DFT results

compound & space group & functional & DOS near E_F (about ±0.4 eV) [states/eV per atom] & largest on-site spin moment [μB] \\
\hline
NiFeSr2O6 & Fm-3m & vdW-DF & 0.588 & 2.602 \\